DFT results

compound	space group	system	functional	result
Si2CGe	R3m, No. 160	(11-20)-oriented surface, 5.0 Å film	DFT-LDA	DOS within ~0.2 eV of E_F 0.300 states/eV per atom
InAl2Y3N6	P31m, No. 157	-	GGA-PBEsol	unit cell dimension a 6.137 Å; length of lattice vector c 5.439 Å